DFT results

ordered Ge₀.₂₅Si₀.₇₅O₂ (C2, #5), at 4 GPa by DFT (PBEsol) -> d_max from Si to its first coordination shell 1.629 Å, volumetric strain -16.48 %